At the DFT (PBEsol) level, tetragonal ZrO2 ((100) plane strained biaxially by +1%) shows a minimum optical phonon frequency ω_min at the Γ point (imaginary modes negative) of 75.72 cm-1, a mean κ_lat (T = 300 K) of 4.630 W/m-K, a lattice thermal conductivity perpendicular to the c axis at room temperature of 5.221 W/m-K, a phonon thermal conductivity along the c-axis at room temperature of 3.449 W/m-K and an isotropic average of the lattice thermal conductivity tensor at room temperature in the absence of isotopic disorder of 4.643 W/m-K. In the lab, unstrained ZrO2 (tetragonal, P42/nmc) shows a thermal conductivity of 2.5 W/(m K) (ceramic, 293 K, Y2O3-stabilised (Y-TZP)) and a thermal conductivity of 3 W/(m K) (ceramic, yttria-stabilised (Y-TZP)).